Computed values

orthorhombic Co9Cu3O16 (space group C222) / r²SCAN+U / density 6.23 g/cm³ / energy relative to competing phases 5 meV atom⁻¹
Cu3Sn3S8 (space group R-3m) / DFT (r2SCAN) / density 4.82 g/cm³ / energy relative to competing phases 28 meV atom⁻¹ / cohesion energy 3.65 eV/atom / electronic DOS g(E_F) 0.25 per eV per atom
rhombohedral Bi3O6Y (space group R-3) / DFT (r2SCAN) / density 7.79 g/cm³ / energy relative to competing phases 88 meV atom⁻¹ / cohesion energy 4.66 eV/atom
TlAuCl4 (space group C2/c) / r²SCAN+rVV10 / density 5.56 g/cm³ / energy relative to competing phases -43 meV atom⁻¹ / cohesion energy 2.70 eV/atom
orthorhombic BiLiSr (space group Pnma) / DFT (r2SCAN) / density 5.79 g/cm³ / energy relative to competing phases -77 meV atom⁻¹ / cohesion energy 2.89 eV/atom
MnO3Si clinopyroxene / r²SCAN+U / density 3.78 g/cm³; vs measured: density = 3.819 g/cm³ (primitive clinopyroxene)
Ag2ZnSiTe4 (space group I-42m) / r²SCAN+rVV10 / density 5.77 g/cm³ / energy relative to competing phases 33 meV atom⁻¹ / cohesion energy 3.00 eV/atom
orthorhombic HfO3Pb (space group Amm2) / r²SCAN+rVV10 / density 10.15 g/cm³ / energy relative to competing phases 19 meV atom⁻¹ / cohesion energy 6.48 eV/atom
triclinic In16S48Sc15V (space group P1) / HSE06+D3 / density 3.84 g/cm³ / energy relative to competing phases 54 meV atom⁻¹
tetragonal Pt5SiY (space group P4/mmm) / DFT (r2SCAN) / density 15.74 g/cm³ / energy relative to competing phases -24 meV atom⁻¹ / cohesion energy 6.29 eV/atom / electronic DOS g(E_F) 0.22 per eV per atom
trigonal InTe2 (space group P-3m1) / DFT (r2SCAN) / density 6.68 g/cm³ / energy relative to competing phases 154 meV atom⁻¹ / cohesion energy 2.54 eV/atom / electronic DOS g(E_F) 0.56 per eV per atom
monoclinic Br6GdIn (space group C2) / r²SCAN+rVV10 / density 4.74 g/cm³ / energy relative to competing phases 28 meV atom⁻¹ / cohesion energy 3.51 eV/atom
hexagonal LiMgSb (space group P63mc) / r²SCAN+rVV10 / density 3.53 g/cm³ / energy relative to competing phases 75 meV atom⁻¹ / cohesion energy 2.68 eV/atom
tetragonal Al2MnRh (space group I4/mmm) / r²SCAN+rVV10 / density 6.49 g/cm³ / energy relative to competing phases 56 meV atom⁻¹ / cohesion energy 4.88 eV/atom / electronic DOS g(E_F) 0.39 per eV per atom
triclinic CuF6Pb (space group P-1) / r²SCAN+rVV10 / density 6.07 g/cm³ / energy relative to competing phases 7 meV atom⁻¹ / cohesion energy 3.59 eV/atom
weberite-type Ho3O7Ta / hybrid DFT (HSE06) / density 9.07 g/cm³ / energy relative to competing phases -6 meV atom⁻¹